Calculated properties

Crystal	System	Method	Remark	Result
breakdown of SiF<sub>2</sub>CH<sub>3</sub> already adsorbed on molybdenum (110) into CH<sub>3</sub>* and SiF<sub>2</sub>*	-	optB88-vdW//rev-vdW-DF2	not checked against measurements	reaction energy (each species adsorbed separately) -0.02 eV
reaction Ru(CH<sub>2</sub>CHCH<sub>2</sub>)* + O* → Ru(CH<sub>2</sub>CHCH)* + OH* on the Ru(0001) surface	-	r²SCAN+rVV10//rev-vdW-DF2	this method puts whole depositions too far uphill	reaction energy (each species adsorbed separately) 0.45 eV
reaction Ti(CH3CH(CH2)CH3)I3* → Ti(CH3C(CH2)CH3)I3* + H* on Al-terminated γ-TiAl(110)	-	optB88-vdW//rev-vdW-DF2	this method puts whole depositions too far uphill	reaction energy (each species adsorbed separately) 0.17 eV
MoO<sub>2</sub>Cl(ad) → MoOCl(ad) + O(ad) on β-Mo<sub>2</sub>N(001) (Mo/N-terminated)	-	rev-vdW-DF2	this method puts whole depositions too far uphill	reaction energy (each species adsorbed separately) 0.23 eV
the reaction CH2NH* → CHNH* + H* on Si-terminated C49-TiSi2(021) (axes a < c < b)	-	r²SCAN+rVV10//rev-vdW-DF2	not checked against measurements; the surface itself rearranges	reaction energy (each species adsorbed separately) 0.13 eV
reaction Ti(CH3NCH2)(N(CH3)2)* → Ti(N(CH3)2)* + CH3NCH2* on Al-terminated Al3Ti(110)	-	rev-vdW-DF2	this method puts whole depositions too far uphill; the program warned about an electronic state	reaction energy (each species adsorbed separately) 1.25 eV
SiHCl* dissociation to SiCl* + H* at the (110) surface of tungsten	-	optB88-vdW//rev-vdW-DF2	not checked against measurements	reaction energy (each species adsorbed separately) -0.48 eV
reaction Ir(acac)* + H* → Ir* + Hacac* on Al/Ir-terminated IrAl(110)	Hacac: acetylacetone (enol), acac: acetylacetonate	r²SCAN+rVV10//rev-vdW-DF2	this method puts whole depositions too far uphill	reaction energy (each species adsorbed separately) 0.87 eV
Cl-terminated Si(110)	reaction BH3(g) + Cl* → BH2* + HCl(g) (exchange with a surface group; the two bonds swap partners) at a surface Si atom, 1.25 nm² simulation cell	HSE06-D3(BJ)//r²SCAN+rVV10	not checked against measurements; includes the strain of a crowded layer	reaction energy (from the separated reactants to the separated products) 0.32 eV
amorphous Ta<sub>2</sub>O<sub>5</sub> film surface with an areal OH density of 4.7/nm²	reaction BuPO3H2 → O2P(OH)Bu* + H* (by O-H scission; BuPO3H2 = butylphosphonic acid), 1.27 nm² periodic slab model	r²SCAN+rVV10	not checked against measurements; one patch of a glass that a learned potential made; the slab has a lower form	reaction energy (from the separated reactants to the adsorbed products) -1.96 eV
the reaction Ni(Me-amd)* → Ni(CH3NC(CH3)NCH2)* + H* on Ni(111)	Me-amd: N,N'-dimethylacetamidinate	r²SCAN+rVV10//rev-vdW-DF2	this method puts whole depositions too far uphill	reaction energy (each species adsorbed separately) -0.08 eV
ScCp2Cl* + AlCl₂* → ScCp2* + AlCl₃* on the Al/Sc-terminated Al₃Sc(111) surface	-	r²SCAN+rVV10//rev-vdW-DF2	this method puts whole depositions too far uphill	reaction energy (each species adsorbed separately) 0.26 eV
Si(111) surface with all other surface sites capped by H	reaction Br* + H* → HBr(g) (recombinative desorption) at two neighbouring top atoms (Si-Br and Ge-H), 1.15 nm² simulation cell	HSE06-D3(BJ)//r²SCAN+rVV10	not checked against measurements; a state with two lone dangling bonds may have a lower, spin-polarized form	reaction energy (to the separated products) 3.06 eV; reaction energy (to the adsorbed products, before desorption) 2.64 eV; desorption energy of the gaseous product 0.42 eV
the reaction Ni(iPr-dad)* → Ni* + iPr-dad* on Ni-terminated δ-Ni2Si(100) (axes b < a < c)	iPr-dad: 1,4-diisopropyl-1,4-diazabutadiene	optB88-vdW//rev-vdW-DF2	this method puts whole depositions too far uphill	reaction energy (each species adsorbed separately) 0.07 eV
fluorine-functionalized amorphous SiO<sub>2</sub> at a coverage of 4.1 F/nm²	reaction F* + BuSH → SBu* + HF (BuSH = butanethiol), 1.45 nm² periodic slab model	r²SCAN+rVV10	not checked against measurements; one patch of a glass that a learned potential made; the slab has a lower form	reaction energy (from the separated reactants to the adsorbed products) 0.32 eV; reaction energy (from the separated reactants to the separated products) 0.64 eV; desorption energy of the gaseous product 0.32 eV
C<sub>2</sub>H<sub>2</sub>* dissociation to 2 CH* on Rh(111) pre-covered with 11.9 O atoms/nm²	periodic surface cell of 1.01 square nanometres	optB88-vdW//rev-vdW-DF2	not checked against measurements; the layer rearranges into a higher form than its reference, and a lower one may exist	reaction energy (each species adsorbed separately) 0.09 eV
the reaction Al(iPr-amd)(CH3)2* → Al(CH3)2* + iPr-amd* on Al/Ni-terminated NiAl(110)	iPr-amd: N,N'-diisopropylacetamidinate	RPBE//rev-vdW-DF2	this method puts whole depositions too far uphill	reaction energy (each species adsorbed separately) 0.45 eV
reaction Si3H8* + I* → SiH3SiH2SiH2* + HI* on Sc/Si-terminated ScSi(010) (axes c < a < b)	-	rev-vdW-DF2	not checked against measurements; the program warned about an electronic state	reaction energy (each species adsorbed separately) 2.18 eV
a-Si<sub>3</sub>N<sub>4</sub> slab terminated by NH<sub>2</sub> (4.3 nm⁻²) and NH (4.3 nm⁻²)	reaction [C2H4S2]H* + HfCl4 → [C2H4S2]HfCl3* + HCl at a full inhibitor layer of 1,2-ethanedithiol (bound by ethanedithiol + NH2* → C2H5S2* + NH3; 3.4 per nm²), less one molecule per cell,, 1.16 nm² periodic slab model	r²SCAN+rVV10	not checked against measurements; its edge-sharing tetrahedra may be unusually reactive; one patch of a glass that a learned potential made; the reference layer relaxed to a lower form; the slab has a lower form	reaction energy (from the separated reactants to the adsorbed products) -0.15 eV; reaction energy (from the separated reactants to the separated products) 0.44 eV
Cu<sub>2</sub>O(100) model of the Cu native oxide, with 5.6 bridging OH sites per nm²	reaction O-H* + Hf(OiPr)4 → O-Hf(OiPr)3* + iPrOH (Hf(OiPr)4 = tetraisopropoxohafnium), 1.43 nm² periodic slab model	rev-vdW-DF2//r²SCAN+rVV10	not checked against measurements	reaction energy (from the separated reactants to the adsorbed products) -1.53 eV; reaction energy (from the separated reactants to the separated products) -0.89 eV; desorption energy of the gaseous product 0.63 eV
CH<sub>3</sub>NH<sub>2</sub>* dissociation to CH<sub>3</sub>NH* + H* at the (111) surface of copper	-	rev-vdW-DF2	not checked against measurements	reaction energy (each species adsorbed separately) 0.62 eV
amorphous HfO<sub>2</sub> film surface with an areal OH density of 6.7/nm²	reaction O-H* + SiMe2(NMe2)2 → O-SiMe2(NMe2)* + HNMe2 (SiMe2(NMe2)2 = bis(dimethylamino)dimethylsilane), 1.19 nm² periodic slab model	r²SCAN+rVV10	not checked against measurements; one patch of a glass that a learned potential made	reaction energy (from the separated reactants to the adsorbed products) -1.39 eV
BHOC(CF<sub>3</sub>)(CHC(CF<sub>3</sub>)(O))* → hfac* + BH* on Ir(111)	hfac: hexafluoroacetylacetonate	RPBE//rev-vdW-DF2	not checked against measurements	reaction energy (each species adsorbed separately) 0.15 eV
bare TiN(100)	reaction PhSH → SH* + C6H5* (PhSH = benzenethiol), 1.16 nm² cell	r²SCAN+rVV10	not checked against measurements	reaction energy (from the separated reactants to the adsorbed products) -1.65 eV